Computed values

- SrMg4Ga3 [P4/mmm]: PBEsol volumetric mass density 3.56 g/cm^3, density of states at the Fermi level 0.38 per eV per atom
- LuScSe3 [R-3]: optB88-vdW volumetric mass density 5.89 g/cm^3
- FrBaRhH6 [F-43m]: r2SCAN volumetric mass density 5.13 g/cm^3, E_hull (compound itself excluded from the hull) 28 meV per atom
- Ru3RhB6 [P-6m2]: r2SCAN volumetric mass density 8.31 g/cm^3, E_hull (compound itself excluded from the hull) 43 meV per atom, cohesive energy per atom 6.46 eV/atom, density of states at the Fermi level 0.33 per eV per atom